Calculated properties

YHO2 [P21/m] | PBE | volume 11.3 Å3/atom